{"compound": "niobium disulfide", "space_group": "C2/m, #12", "method": "r2SCAN+rVV10", "atomic volume [Å³ per atom]": 19.5}
{"compound": "Fe3Mn4ZnN8", "space_group": "P-4m2, #115", "system": "double counting: fixed, bands: r2scan, kelvin: 600, wavelength: 5000", "method": "r2SCAN+DMFT at 600 K with no U on the anions and a fixed double counting", "energy gap of the paramagnetic phase in the DMFT optical-response calculation [eV]": 0.0, "reflectivity at 5000 nm (DMFT) [%]": 81, "optical absorption coefficient α at λ = 5000 nm (DMFT) [per μm]": 23.3, "conductivity spectral weight from 0 to 0.5 eV in DMFT, normalised to its band-theory value [%]": 103, "solar absorptance αs of a planar surface (DMFT) [%]": 37, "visible light transmittance of a 10 nm metal film (DMFT) [%]": 29}
{"compound": "CdMg23Sr6", "space_group": "Fm-3m, #225", "system": "(1 0 0)-oriented surface", "method": "r²SCAN", "surface energy per unit area [J m-2]": 0.65}
{"compound": "Al5Mg3ScC6", "space_group": "Cm, #8", "method": "r2SCANh", "magnetization M [μB per atom]": 0.00}
{"compound": "ordered Cs2.5Rb0.5InBiAs", "space_group": "C2/m, #12", "system": "start: r²SCAN", "method": "GW (G0W0 from r2SCAN)", "theoretical bandgap [eV]": 1.17}
{"compound": "MoMg3O6", "space_group": "R3, #146", "system": "(10-14)-oriented surface", "method": "r²SCAN", "remark": "may be polar", "surface energy per unit area [J m-2]": 1.18}
{"compound": "Al3Mg", "space_group": "Pm-3m, #221", "method": "anisotropic Eliashberg theory in PBEsol", "anisotropic Eliashberg Tc [K]": 0.4}
{"compound": "Ti4Cu12SiO16", "space_group": "I23, #197", "method": "HSE", "theoretical minimum direct energy gap [eV]": 3.60, "calculated density [g/cm3]": 3.18, "decomposition energy (negative if stable) [meV/atom]": 85}
{"compound": "CuS2", "space_group": "Pa-3", "system": "spin-orbit: if heavy", "method": "r²SCAN", "ω_log (r2SCAN, with any SOC correction) [meV]": 17.9, "intrinsic London penetration depth from r²SCAN, with any correction for spin-orbit coupling [nm]": 55, "clean-limit coherence length (r2SCAN, with any SOC correction) [nm]": 304, "spread of the SC gap Δ(k) over the FS (r2SCAN, incl. any SOC correction) [%]": 27, "product λ⟨ω²⟩ of EPC constant and mean square phonon frequency in r2SCAN, with any SOC correction [meV²]": 272}
{"compound": "In2Ga3O6N", "space_group": "P63mc", "system": "temperature: 300", "method": "r²SCAN", "highest principal lattice thermal conductivity (LTC) at 300 K from an r2SCAN phonon BTE calculation [W m-1 K-1]": 23.04, "Tr(κL)/3 of the isotopically pure material at 300 K (BTE, r2SCAN functional) [W m-1 K-1]": 20.64, "four-phonon scattering fraction for heat-carrying modes at 300 K from the Boltzmann transport equation with r2SCAN [%]": 3.7, "phonon MFP at 50% of cumulative κL at 300 K from the Boltzmann transport equation with r2SCAN [nm]": 108.7, "κ_lat along the a axis at 300 K from the phonon Boltzmann equation in r2SCAN [W m-1 K-1]": 23.04, "lattice thermal conductivity along the b axis at 300 K (BTE, r2SCAN) [W m-1 K-1]": 23.04}
{"compound": "HoLiS2", "space_group": "Fd-3m, #227", "method": "full matrix elements in PBEsol, on HSE06's bands", "μn computed using full matrix elements [cm²/(V s)]": 66}
{"compound": "Nb2ON2F", "space_group": "I4/mmm, #139", "method": "r²SCAN", "calculated density [g/cm3]": 5.80, "decomposition energy (negative if stable) [meV/atom]": 21, "cohesive energy of the solid [eV/atom]": 6.38, "electronic DOS g(EF) [per eV per atom]": 0.18}